Calculated properties

When Sb4Br3 (P-1) is calculated with r2SCAN+D4, the magnetization M is 0.00 μB per atom.

We ran DFT (r2SCAN) on arsenopyrite-type cobalt diantimonide and found that its magnetization M is 0.00 μB per atom.